Calculated properties

formula; symmetry; case; method; remark; result
tantalum trialuminide; I4/mmm, No. 139; antisite Ta on the Al sublattice (Ta_Al), Wyckoff multiplicity 2, site symmetry 4/mmm, D0_22 structure; r2SCAN + dilute-defect thermodynamics; not checked against measurements; "effective (Arrhenius) formation energy at 300 °C (stoichiometric crystal) 1.41 eV; effective (Arrhenius) formation energy at 300 °C (0.2 at.% excess Al) 3.29 eV; effective (Arrhenius) formation energy at 300 °C (0.2 at.% excess Ta) 0.00 eV"
CaSi; Cmcm; Ca vacancy; PBEsol + dilute-defect thermodynamics; the same calculation in r2SCAN missed its lab check on diffusion in compounds; "effective (Arrhenius) formation energy at 300 °C (stoichiometric crystal) 1.57 eV; effective (Arrhenius) formation energy at 300 °C (0.2 at.% excess Ca) 3.15 eV; effective (Arrhenius) formation energy at 300 °C (0.2 at.% excess Si) 0.60 eV"
Pt2Al3; P-3m1; Al on Pt's site; PBEsol + dilute-defect thermodynamics; not checked against measurements; "effective (Arrhenius) formation energy at 300 °C (stoichiometric crystal) 1.68 eV; effective (Arrhenius) formation energy at 300 °C (0.2 at.% excess Al) 0.00 eV; effective (Arrhenius) formation energy at 300 °C (0.2 at.% excess Pt) 3.70 eV"
Pd2Al3; P-3m1, No. 164; antisite Al on the Pd sublattice (Al_Pd); r2SCAN + dilute-defect thermodynamics; not checked against measurements; "effective (Arrhenius) formation energy at 300 °C (stoichiometric crystal) 0.57 eV; effective (Arrhenius) formation energy at 300 °C (0.2 at.% excess Al) -0.01 eV; effective (Arrhenius) formation energy at 300 °C (0.2 at.% excess Pd) 1.57 eV"
Re2Al; I4/mmm, No. 139; native Al interstitial (Al_i), Al-Re dumbbell on the Re site, approximately along ⟨01-1⟩; r2SCAN + dilute-defect thermodynamics; not checked against measurements; "effective (Arrhenius) formation energy at 300 °C (stoichiometric crystal) 7.59 eV; effective (Arrhenius) formation energy at 300 °C (0.2 at.% excess Al) 6.67 eV; effective (Arrhenius) formation energy at 300 °C (0.2 at.% excess Re) 8.52 eV"
platinum dialuminide; Fm-3m, No. 225; Al-site vacancy (V_Al); r2SCAN + dilute-defect thermodynamics; this method missed its lab check on diffusion in compounds; "effective (Arrhenius) formation energy at 300 °C (stoichiometric crystal) 2.07 eV; effective (Arrhenius) formation energy at 300 °C (0.2 at.% excess Al) 2.56 eV; effective (Arrhenius) formation energy at 300 °C (0.2 at.% excess Pt) 1.82 eV"
OsAl; Pm-3m; Os on Al's site; PBEsol + dilute-defect thermodynamics; "not checked against measurements; uses lower magnetic states in which it wasn't relaxed"; "effective (Arrhenius) formation energy at 300 °C (stoichiometric crystal) 1.11 eV; effective (Arrhenius) formation energy at 300 °C (0.2 at.% excess Al) 2.21 eV; effective (Arrhenius) formation energy at 300 °C (0.2 at.% excess Os) 0.00 eV"
Ni2Al3; P-3m1, No. 164; Al-site vacancy (V_Al), mult. 2, site sym. 3m.; PBEsol + dilute-defect thermodynamics; the same calculation in r2SCAN missed its lab check on diffusion in compounds; "effective (Arrhenius) formation energy at 300 °C (stoichiometric crystal) 2.98 eV; effective (Arrhenius) formation energy at 300 °C (0.2 at.% excess Al) 3.20 eV; effective (Arrhenius) formation energy at 300 °C (0.2 at.% excess Ni) 2.63 eV"